Q: What does HSE06 give for BeHgPb2S4 (space group P-42m)?
A: The calculated band gap is 0.89 eV.

Task: estimate the PBEsol result for a praseodymium atom occupying a lanthanum lattice site (4-fold site) in La4SbN2 (space group No. 63) (12.5% Pr).
Answer: density of states within about 0.4 eV of the Fermi level 0.960 states/eV per atom, spin polarisation near the Fermi level 35.19 %, net spin moment of the cell 2.486 μB and largest spin moment on one atom 2.028 μB

Q: What does PBEsol give for Pb substituting for Ga (next to 3 N) in GaAlNAs (space group Cm) (1 in 9)?
A: The substitution energy is 1.66 eV.

Q: What does HSE06 give for Cs2ThH2S4 (space group No. 2)?
A: The lattice constant a is 4.145 Å, the lattice constant b is 7.698 Å, the lattice constant c is 9.238 Å, the density is 3.975 g/cm³, the mean distance to the nearest neighbour is 2.239 Å and the shortest distance between two atoms is 1.347 Å.

Q: What does PET-OMAD-S (machine-learned potential) give for TaV2Si6 (space group C222)?
A: The lowest optical phonon at the zone centre (negative if imaginary) is 143.0 cm⁻¹.

Task: estimate the LDA result for the PtBiSb(001) surface (space group No. 198) (6.6 Å film) (remark: doubtful: it includes the strain energy of another functional's geometry).
Answer: surface energy 0.93 J/m2

Q: What does optB86b-vdW give for the L12 CoPt3(111) surface (4.4 Å film) (remark: doubtful: it includes the strain energy of another functional's geometry)?
A: The surface energy is 2.03 J/m2.

Task: estimate the rVV10 result for a 2D sheet of MoSeTe (space group No. 44) (1 layer).
Answer: energy of formation -0.28 eV/atom

Task: estimate the PET-OMAD-S (machine-learned potential) result for the (010) surface of Mg2PtPd3 (space group Cmmm) (6.1 Å film).
Answer: surface energy 1.36 J/m2

Q: What does LDA give for MnNi5Al2 (space group No. 139)?
A: The density of states within about 0.4 eV of the Fermi level is 0.737 states/eV per atom, the spin polarisation near the Fermi level is 9.22 % and the largest spin moment on one atom is 3.236 μB.

Q: What does PBEsol give for a nitrogen atom occupying an oxygen lattice site (site 3 of 4) in Mg6CdZnO8 (space group No. 12) (6.25% N)?
A: The net spin moment of the cell is 1 μB and the largest spin moment on one atom is 0.503 μB.

Task: estimate the SCAN result for a 2D sheet of InAlSe3 (remark: doubtful).
Answer: ionization energy 6.52 eV